Computed values

SevenNet-0 (machine-learned potential) gives NiCu3Al (I4mm, No. 107) (at 5 gigapascals) a cell volume per atom of 12 A^3/atom.

GGA-PBEsol gives UBi2O6 (P-3m1, No. 164) a cell volume per atom of 14 A^3/atom.